Calculated properties

one Co adatom on surface-alloyed Cu(100) (top-layer atomic ratio Co:Cu = 1:3) was studied in transition-state theory on r²SCAN+rVV10 with PBEsol's prefactor (remark: not checked against measurements; the program warned about an electronic state; the added element's arrangement is assumed), where its single-path hopping rate in the most favorable direction at 25 °C equals 7.0 s⁻¹, its single-path hopping rate in the most favorable direction at 100 °C equals 1700 s⁻¹, its single-path hopping rate in the most favorable direction at 250 °C equals 890000 s⁻¹ and its single-path hopping rate in the most favorable direction at 400 °C equals 2.9e+07 s⁻¹.